DFT results

Within r2SCAN meta-GGA, recoil-free γ-ray resonance absorption by tin-119 in rhombohedral Ni₂PdSn₄ (R-3m, #166) is found to have an average isomer shift relative to CaSnO₃ or SnO₂ of 1.90 mm/s.

Within r2SCAN meta-GGA, the 119Sn Mössbauer spectrum of Y6Ir2Sn (Immm) is found to have an average isomer shift relative to CaSnO₃ or SnO₂ of 1.78 mm/s.

Recoil-free γ-ray resonance absorption by tin-119 in orthorhombic AcCoSn₂ (Cmcm, #63) was studied in r2SCAN meta-GGA, where its average isomer shift relative to CaSnO₃ or SnO₂ equals 1.87 mm/s.

Within r2SCAN meta-GGA, recoil-free γ-ray resonance absorption by tin-119 in monoclinic ordered Zr₀.₅Ti₀.₅NiSn (Pm, #6) is found to have an average isomer shift relative to CaSnO₃ or SnO₂ of 1.52 mm/s.

Recoil-free γ-ray resonance absorption by tin-119 in tetragonal Mg₂Ir₃PtSn₄ (P-4m2, #115) was studied in r2SCAN meta-GGA, where its average isomer shift relative to CaSnO₃ or SnO₂ equals 1.50 mm/s.

The 119Sn Mössbauer spectrum of NaSn4(PO4)3 (R3c) was studied in r2SCAN meta-GGA, where its average isomer shift relative to CaSnO₃ or SnO₂ equals 3.02 mm/s.

Within r2SCAN meta-GGA, recoil-free γ-ray resonance absorption by tin-119 in monoclinic Sc₄Ni₂Sn₅ (P2/m, #10) is found to have an average isomer shift relative to CaSnO₃ or SnO₂ of 2.04 mm/s.

The 119Sn Mössbauer spectrum of CuMnSn2Te5 (Cmc21) was studied in r²SCAN+rVV10, where its average isomer shift relative to CaSnO₃ or SnO₂ equals 3.14 mm/s.

Within r2SCAN meta-GGA, recoil-free γ-ray resonance absorption by tin-119 in monoclinic La₃Ir₂Sn₄ (C2/m, #12) is found to have an average isomer shift relative to CaSnO₃ or SnO₂ of 1.88 mm/s.

Within r2SCAN meta-GGA, recoil-free γ-ray resonance absorption by tin-119 in orthorhombic SrAgSn₃ (Cmcm, #63) is found to have an average isomer shift relative to CaSnO₃ or SnO₂ of 2.29 mm/s.

Recoil-free γ-ray resonance absorption by tin-119 in tetragonal Ca₂Ni₄AlSn₃ (P-4m2, #115) was studied in r2SCAN meta-GGA, where its average isomer shift relative to CaSnO₃ or SnO₂ equals 1.72 mm/s.

Within r2SCAN meta-GGA, recoil-free γ-ray resonance absorption by tin-119 in orthorhombic Au₄Sn₃Bi (Cmmm, #65) is found to have an average isomer shift relative to CaSnO₃ or SnO₂ of 2.40 mm/s.